We ran MACE-MPA-0 (machine-learned potential) on a (100)-oriented surface of monoclinic Al$_3$YN$_4$ (C2/m) (film thickness 19.8 Å) and found that its surface energy γ is 1.72 J/m².

We ran PET-OMat-S (machine-learned potential) on a (100)-oriented surface of cubic palladium diselenide (film thickness 9.3 Å) and found that its surface energy γ is 0.21 J/m².

When a (100)-oriented surface of orthorhombic SnCuNi$_2$ (Ama2) (film thickness 6.4 Å) is calculated with DFT-PBE (remark: doubtful: it includes the strain energy of another functional's geometry), the surface energy γ is 1.36 J/m².

We ran MACE-MPA-0 (machine-learned potential) on a (001)-oriented surface of tetragonal Zr$_2$HfN$_3$ (I4/mmm) (film thickness 6.9 Å) and found that its surface energy γ is 1.38 J/m².